Calculations on Sn–O bond cleavage in Sn(OH)3-OSn(OH)3 (a cluster model of SnO2) by Cl⁻ in aqueous solution (3 further explicit waters, etchant at 1 mol/L, a path on which the metal first binds the new group) with ωB97M-V/SMD//B3LYP-D4 (remark: this method missed its lab check; includes the metal's uptake of water; the metal may hold too few waters; forms with a further bridge, which can be much lower, were left out) yield a reactant-complex free energy at 25 °C, referenced to the free reactants of -82.3 kJ mol⁻¹, a ΔG_TS1 relative to the sum of the isolated reactants (Sn–Cl bond making, T = 25 °C) of -60.1 kJ mol⁻¹, a relative Gibbs energy ΔG of the intermediate (bond uncleaved, incoming non-water group bound to the metal, 25 °C, separated reactants as zero) of -112.1 kJ mol⁻¹, a ΔG‡(TS2) with respect to the separated reactants for Sn–O bond scission at 25 °C of -65.8 kJ mol⁻¹ and a product-complex free energy at 25 °C, referenced to the free reactants of -71.6 kJ mol⁻¹.

With LC-ωPBE-D3(BJ)/SMD//B3LYP-D4, we obtain for Si-N hydrolysis in Si(NHSiH3)3-NH2 (SiN cluster model, aqueous, ethylenediamine-assisted) (3 further explicit waters, etchant at 1 mol/L, associative path) (remark: this method missed its lab check) a reactant-complex free energy at 25 °C, referenced to the free reactants of 17.1 kJ mol⁻¹, a G(TS1) − G(separated reactants) for Si–O bond formation with H transfer at 25 °C of 60.0 kJ mol⁻¹, a G_rel of the 1st intermediate (adduct, T = 25 °C, referenced to separated reactants) of 53.1 kJ mol⁻¹, a ΔG of TS2 vs. separated reactants (H transfer, 25 °C) of 55.8 kJ mol⁻¹, a Gibbs free energy of the second intermediate (adduct) relative to the separated reactants at 25 °C of 14.3 kJ mol⁻¹ and a product-complex free energy at 25 °C, referenced to the free reactants of -45.8 kJ mol⁻¹.